According to PBEsol on rescaled r2SCAN geometries, cleavage through a sheet of Ga on Ir sites in the (111) plane of iridium in Fm-3m (3.91 Ga per nm² or 1 per 4 primitive cells of the plane, neutral cell, cut between atomic planes 2.22 Å apart) (remark: not checked against measurements) has a W_sep(with Ga) − W_sep(pure) per Ga atom for rigid cleavage of -0.51 eV, a rigid-block cohesive strength estimated at the separation of maximum traction in r2SCAN of 40.9 GPa and a relative change in peak traction compared with the pure crystal, estimated at the r2SCAN peak opening of -8.6 %.
According to r²SCAN, cleavage through a sheet of Ga on Mo sites in the (100) plane of molybdenum in Im-3m (2.52 Ga per nm² or 1 per 4 primitive cells of the plane, neutral cell, cut between atomic planes 1.58 Å apart) (remark: not checked against measurements; r2SCAN probably overstates the clean faces' magnetism) has a W_sep(with Ga) − W_sep(pure) per Ga atom for rigid cleavage of -2.07 eV, a maximum traction under rigid separation of 39.5 GPa and a change in peak cohesive stress (σ_max − σ_max,pure)/σ_max,pure of -7.9 %.